Computed values

Q: What does DFT-r2SCAN give for an extra Cl atom in amorphous Ta50Si20N30 (mean over cells, at the most stable site) (remark: a most stable site has a host atom moved to another place, and a lower one may have been missed; a learned potential made the glass)?
A: The nearest-neighbour distance of Cl is 2.49 Å and the chlorine coordination number is 6.7.